1. ZrPd<sub>4</sub>AuZn<sub>2</sub> (R-3m): DFT (LDA) (remark: doubtful: it includes the strain energy of another functional's geometry) E<sub>f</sub> -0.5 eV atom⁻¹
2. ordered Ga<sub>0.5</sub>Al<sub>0.5</sub>N (C2/m): DFT-r2SCAN theoretical density 5.868 g/cc, average nearest-neighbour interatomic distance 2.054 Å, unit-cell edge length a 15.18 Å, unit-cell edge length b 2.921 Å, lattice constant c 5.065 Å, lattice angle β of the conventional cell 109.4 °
3. In<sub>5</sub>GaN<sub>6</sub> (Cm): GFN1-xTB (tight binding) average volume per atom 17 Å3/atom
4. AsSbSeTe<sub>2</sub> (R3m): PBE+D3(BJ) calculated bandgap 0.3 eV
5. Zn<sub>4</sub>SSe<sub>2</sub>Te (P3m1): MACE-MPA-0 (machine-learned potential) average volume per atom 24 Å3/atom
6. NiAs-type aluminium phosphide, +1% equibiaxial strain in (0001), other strain components zero: DFT-PBEsol (remark: without LO-TO splitting) highest phonon wavenumber at q = 0 (without LO–TO splitting) 433 cm⁻¹
7. MgZnIn<sub>4</sub>O<sub>8</sub> (F-43m), -3% (001) biaxial strain: DFT-PBE energy difference ΔE with respect to the unstrained lattice 15.10 meV per atom, half-trace of the in-plane stress tensor (compression negative) -6.082 GPa
8. Sr<sub>2</sub>RuNbO<sub>6</sub> (I4/m), -1.5% (001) biaxial strain: DFT-r2SCAN calculated bandgap 0.0 eV